Simulation summary

Within rev-vdW-DF2, the Al(CH3)3* → Al(CH3)2* + CH3* step on a mixed Al/Ni-terminated NiAl(110) slab carrying 5.3 co-adsorbed CH3 per nm² beforehand (supercell area of 0.94 nm²) (remark: this method missed its lab check on clean surfaces' barriers; the saddle has no imaginary mode on a rigid slab) is found to have an E_a of the reverse step, with the products adsorbed apart as the reference of 0.41 eV.